Calculated properties

| crystal | symmetry | system | theory | remark | result |
|---|---|---|---|---|---|
| (OH + H)/Si(100)-(2×1) (one pair per dimer, all OH on one side of the row) | - | C atom (in C9H24HfN3; bonded to 3 H and N; one of 3 alike) of the adsorbed product of the step O-H* + Hf(NEtMe)4 → O-Hf(NEtMe)3* + HNEtMe, surface coverage 0.85 nm⁻² | r²SCAN ΔSCF on r²SCAN+rVV10 geometries | not checked against measurements; the surface is metastable, as it has a lower form; the product may have lower forms | core-level C 1s binding-energy shift (relative to C bonded to 3 H and N in gaseous Hf(NEtMe)4, a mean over 4 such atoms) -0.29 eV; initial-state part of the C 1s shift (relative to C bonded to 3 H and N in gaseous Hf(NEtMe)4, a mean over 4 such atoms) 0.52 eV; final-state (screening) part of the C 1s shift (relative to C bonded to 3 H and N in gaseous Hf(NEtMe)4, a mean over 4 such atoms) -0.81 eV |
| diamond(111)-H, every outermost C atom singly capped by H | - | C atom (in C3H9Si; bonded to 3 H and Si; one of 3 alike) of the adsorbed product of the step C-H* + SiMe3(NMe2) → C-SiMe3* + HNMe2, surface coverage 1.14 nm⁻² | PBEsol ΔSCF on r²SCAN+rVV10 geometries | not checked against measurements; the product may have lower forms | core-level C 1s binding-energy shift (relative to C bonded to 3 H and Si in gaseous SiMe3(NMe2)) -1.33 eV |
| α-cristobalite SiO2(101) with 4.9 single silanols per nm² | - | C atom (in a molecule with no bond to the surface; bonded to 3 H and Si) of intact adsorbed SiMe(OMe)3, coverage 0.61 per nm² | PBEsol ΔSCF on r²SCAN+rVV10 geometries | not checked against measurements | core-level C 1s binding-energy shift (relative to C bonded to 3 H and Si in gaseous SiMe(OMe)3) 0.78 eV |
| clean Cu(111) | - | C atom (bonded to H, N and 2 C; one of 2 alike) of intact adsorbed (di-sec-butylamino)silane, surface coverage 1.14 nm⁻² | RPBE ΔSCF on r²SCAN+rVV10 geometries | not checked against measurements; the hole is probably overscreened in this small cell | core-level C 1s binding-energy shift (relative to C bonded to H, N and 2 C in gaseous SiH3(NsBu2), after adding the adsorbate-free surface's work function) -0.80 eV |
| clean W(110) | - | C atom (bonded to H and 2 C, and to 3 W of the surface) of intact adsorbed Mo(C6H6)2, surface coverage 0.88 nm⁻² | RPBE ΔSCF on r²SCAN+rVV10 geometries | not checked against measurements; partly dissociated, with a bond stretched by over 18% | core-level C 1s binding-energy shift (relative to C bonded to H, 2 C and Mo in gaseous Mo(C6H6)2, after adding the adsorbate-free surface's work function) -0.28 eV |
| OH-terminated amorphous Al2O3 (7.2 OH nm⁻²) | - | C atom (in a molecule with no bond to the surface; bonded to 3 C and Pt) of intact adsorbed Pt(MeCp)Me3, surface coverage 0.90 nm⁻² | r²SCAN ΔSCF on r²SCAN+rVV10 geometries | not checked against measurements; one small patch, and a learned potential made the glass; the surface is metastable, as it has a lower form | core-level C 1s binding-energy shift (relative to C bonded to 3 C and Pt in gaseous Pt(MeCp)Me3) -0.74 eV; initial-state part of the C 1s shift (relative to C bonded to 3 C and Pt in gaseous Pt(MeCp)Me3) -0.04 eV; final-state (screening) part of the C 1s shift (relative to C bonded to 3 C and Pt in gaseous Pt(MeCp)Me3) -0.70 eV |
| hydroxylated h-La2O3(0001) with 10.0 OH nm⁻² | - | C atom (in C6H16N2Zr; bonded to 2 H, N and C; one of 2 alike) of the adsorbed product of the step O-H* + O-Zr(NEtMe)3* → (O)2Zr(NEtMe)2* + HNEtMe (earlier: Zr(NEtMe)4 binds at O-H and loses NEtMe as HNEtMe), surface coverage 0.83 nm⁻² | PBEsol ΔSCF on r²SCAN+rVV10 geometries | not checked against measurements; one of several forms of this termination; the surface is metastable, as it has a lower form; the product may have lower forms; a little less sure, as it converged slowly | core-level C 1s binding-energy shift (relative to C bonded to 2 H, N and C in gaseous Zr(NEtMe)4) -1.69 eV |
| bare Ru(0001) | - | C atom (bonded to H and 2 C, and to 2 Ru of the surface) of intact adsorbed (benzene)(1,3-cyclohexadiene)ruthenium, coverage 0.99 per nm² | PBEsol ΔSCF on r²SCAN+rVV10 geometries | not checked against measurements; partly dissociated, with a bond stretched by over 18% | core-level C 1s binding-energy shift (relative to C bonded to H, 2 C and Ru in gaseous Ru(C6H6)(chd), a mean over 6 such atoms, after adding the adsorbate-free surface's work function) -0.57 eV |
| SiO2 on 4H-SiC(1-100) | - | C atom (bonded to 3 Si at 1.79 to 1.81 Å; 2.8 Å from the defect's centre; 0.8 Å into the 4H-SiC from the interface) at C on Si's site (charge -1; spin moment 1 μB; 2.3 Å into the 4H-SiC from the interface) in a stack | HSE06 ΔSCF | atoms' shifts narrowly missed their lab check; one small model of the interface; the mean of any spin-split line | core-level C 1s binding-energy shift (relative to the same atom without the defect) -2.47 eV |
| bare Ta(110) | - | C atom (bonded to H and 2 O, and to Ta of the surface) of intact adsorbed HCOOH, coverage 0.81 per nm² | r²SCAN ΔSCF on r²SCAN+rVV10 geometries | not checked against measurements | core-level C 1s binding-energy shift (relative to C bonded to H and 2 O in gaseous HCOOH, after adding the adsorbate-free surface's work function) -3.81 eV; initial-state part of the C 1s shift (relative to C bonded to H and 2 O in gaseous HCOOH, after adding the adsorbate-free surface's work function) 0.58 eV; final-state (screening) part of the C 1s shift (relative to C bonded to H and 2 O in gaseous HCOOH, after adding the adsorbate-free surface's work function) -4.39 eV |
| clean (-111) face of ZrO2 in the monoclinic phase | - | C atom (bonded to 3 H and C; one of 2 alike) of intact adsorbed AlMe2(OiPr), surface coverage 0.75 nm⁻² | r²SCAN ΔSCF on r²SCAN+rVV10 geometries | not checked against measurements | core-level C 1s binding-energy shift (relative to C bonded to 3 H and C in gaseous AlMe2(OiPr)) -0.54 eV; initial-state part of the C 1s shift (relative to C bonded to 3 H and C in gaseous AlMe2(OiPr)) 0.58 eV; final-state (screening) part of the C 1s shift (relative to C bonded to 3 H and C in gaseous AlMe2(OiPr)) -1.12 eV |
| β-Si3N4(0001) with 6.0 NH2 and 6.0 NH per nm² | - | C atom (in C6H23HfN6Ti; bonded to 3 H and N; one of 6 alike) of the adsorbed product of the step Hf-N-H* + Ti(NMe2)4 → Hf-N-Ti(NMe2)3* + HNMe2 (earlier: HfCl4 binds at N-H and loses Cl as HCl, then NH3 replaces the grafted group's Cl with NH2, releasing HCl (three times)), coverage 0.67 per nm² | HSE06 ΔSCF on r²SCAN+rVV10 geometries | not checked against measurements; the product may have lower forms | core-level C 1s binding-energy shift (relative to C bonded to 3 H and N in gaseous Ti(NMe2)4, a mean over 8 such atoms) -1.86 eV |
| clean Rh(111) | - | C atom (bonded to H and 2 C, and to Rh of the surface; one of 3 alike) of intact adsorbed Ru(EtCp)2, surface coverage 1.01 nm⁻² | PBEsol ΔSCF on r²SCAN+rVV10 geometries | not checked against measurements; partly dissociated, with a bond stretched by over 18% | core-level C 1s binding-energy shift (relative to C bonded to H, 2 C and Ru in gaseous Ru(EtCp)2, a mean over 3 such atoms, after adding the adsorbate-free surface's work function) -0.39 eV |
| OH-terminated amorphous HfO2 (6.7 OH nm⁻²) | - | C atom (in C4H10O3P; bonded to 3 H and C) of reacted BuPO3H2 (split into C4H10O3P (on Hf) and H (on O)), surface coverage 0.42 nm⁻² | HSE06 ΔSCF on r²SCAN+rVV10 geometries | not checked against measurements; one small patch, and a learned potential made the glass; other products may be lower | core-level C 1s binding-energy shift (relative to C bonded to 3 H and C in gaseous BuPO3H2) -1.04 eV |
| bare AlN(10-10) | - | C atom (in C4H10AlO; bonded to H, O and 2 C) of reacted AlMe2(OiPr) (split into C4H10AlO (on Al and N) and CH3 (on Al)), coverage 0.59 per nm² | PBEsol ΔSCF on r²SCAN+rVV10 geometries | not checked against measurements; other products may be lower | core-level C 1s binding-energy shift (relative to C bonded to H, O and 2 C in gaseous AlMe2(OiPr)) -0.25 eV |
| bare Co(0001) | - | C atom (bonded to H, 2 C and Ru; C-C 1.42 Å, C-Ru 2.20 Å; one of 6 alike) of intact adsorbed (benzene)(1,3-cyclohexadiene)ruthenium, coverage 1.19 per nm² | r²SCAN ΔSCF on r²SCAN+rVV10 geometries | not checked against measurements; partly dissociated, with a bond stretched by over 18%; a charge-transfer final state, so the main line may lie higher | core-level C 1s binding-energy shift (relative to C bonded to H, 2 C and Ru in gaseous Ru(C6H6)(chd), a mean over 6 such atoms, after adding the adsorbate-free surface's work function) -0.31 eV; final-state (screening) part of the C 1s shift (relative to C bonded to H, 2 C and Ru in gaseous Ru(C6H6)(chd), a mean over 6 such atoms, after adding the adsorbate-free surface's work function) -1.99 eV |
| 4H-SiC | No. 186 | substitutional P on the C site adjacent to substitutional vanadium on the Si site, 4H polytype, charge +2, on the C site with 4 Si at 1.89 Å and the Si site with 4 C at 1.88 to 1.89 Å, atom: C with 3 Si at 1.89 to 1.92 Å and 1 V at 1.90 Å, 1.9 Å from the defect | PBEsol ΔSCF on r²SCAN geometries | such values missed their lab check | core-level C 1s binding-energy shift (relative to the same site in the perfect crystal) 0.73 eV; core-level C 1s binding-energy shift (relative to the mean over C's sites in the perfect crystal) 0.71 eV |
| adsorbate-free Ge(100) with buckled Ge-Ge dimers in a p(2×2) arrangement | - | C atom (bonded to 3 H and C; one of 3 alike) of intact adsorbed dicobalt hexacarbonyl tert-butylacetylene, surface coverage 0.78 nm⁻² | PBEsol ΔSCF on r²SCAN+rVV10 geometries | not checked against measurements; partly dissociated, with a bond stretched by over 18% | core-level C 1s binding-energy shift (relative to C bonded to 3 H and C in gaseous CCTBA) -1.70 eV |
| bare Si0.5Ge0.5(100), with buckled dimers (p(2×2)) | - | C atom (bonded to 3 H and Si; one of 3 alike) of intact adsorbed SiMe3Cl, coverage 0.82 per nm² | HSE06 ΔSCF on r²SCAN+rVV10 geometries | not checked against measurements; one random arrangement of the alloy; at best metastable, as a reacted form is lower | core-level C 1s binding-energy shift (relative to C bonded to 3 H and Si in gaseous SiMe3Cl) -0.46 eV |
| hydroxyl-covered β-Ga2O3(010) slab with 5.8 terminal and 5.8 bridging OH per nm² of surface | - | C atom (in C9H17N2Zr; bonded to 3 H and N; one of 4 alike) of the adsorbed product of the step O-H* + ZrCp(NMe2)3 → O-Zr(C5H5)(NMe2)2* + HNMe2, surface coverage 0.73 nm⁻² | r²SCAN ΔSCF on r²SCAN+rVV10 geometries | not checked against measurements; the product may have lower forms | core-level C 1s binding-energy shift (relative to C bonded to 3 H and N in gaseous ZrCp(NMe2)3) -0.46 eV; initial-state part of the C 1s shift (relative to C bonded to 3 H and N in gaseous ZrCp(NMe2)3) 0.43 eV; final-state (screening) part of the C 1s shift (relative to C bonded to 3 H and N in gaseous ZrCp(NMe2)3) -0.89 eV |